We ran PBEsol ΔSCF on r2SCAN geometries on the Ca-Sc pair (Ca_Al–Sc_Al) in 2H-AlN (charge -1, atom: Ca with 4 N at 2.20 to 2.24 Å, part of the defect) (remark: such values missed their lab check, which had only other elements) and found that its core-level Ca 2p binding-energy shift (relative to Ca on Al's site at charge -1) is 0.02 eV.
When ScCp3 adsorbed on Al/Sc-terminated Al3Sc(111) precovered with 10.3 Sc per nm² (2.03 nm² cell) is calculated with optB88-vdW//rev-vdW-DF2 (remark: the same calculation in rev-vdW-DF2 missed its lab check on clean surfaces; an adsorbed state may be short-lived; it may split as it lands), the adsorption energy (negative if bound) is -4.04 eV.